When indium phosphide (InP) in #216 (uniaxial tension along [111] superimposed on a constant hydrostatic tensile stress of 2 GPa, other stress components relaxed, stress and strain relative to the hydrostatic state) is calculated with r2SCAN, the ρv² of the slowest elastic wave at 12.5% elongation is 16.0 GPa. We ran rev-vdW-DF2//r2SCAN+rVV10 on AlCl3 adsorbed on a full inhibitor layer of butanethiol (bound by BuSH → C4H9S* + ½ H2; 6.1 per nm²), less one molecule per cell, on bare Cu(111) (1.48 nm² cell) (remark: not checked against measurements; the adsorbed precursor has a lower state, perhaps behind a barrier) and found that its non-dissociative adsorption energy (negative if bound) is -0.47 eV.